First-principles data

crystal & space group & system & functional & volume per atom [Å^3/atom] \\
\hline
trigonal InGa$_{2}$B$_{3}$N$_{6}$ & #156 & - & PET-MAD-S 1.6 (machine-learned potential) & 9.2 \\
CuAu-ordered GaAs$_{0.5}$Sb$_{0.5}$ & #115 & ordered Pm structure with 67% unlike-atom pairs & PET-MAD-S 1.6 (machine-learned potential) & 25.8 \\